DFT results

Q: What does HSE06 on r2SCAN geometries give for a Zn atom (bonded to 5 O at 1.95 to 2.31 Å) in low-density a-InGaZnO₄ (ρ = 5.53 g/cm³) (undefected host, quenched structure no. 2) (remark: such values missed their lab check; a learned potential made the glass)?
A: The ⁶⁷Zn quadrupole coupling C_Q (eQV_zz/h) is -23.6 MHz.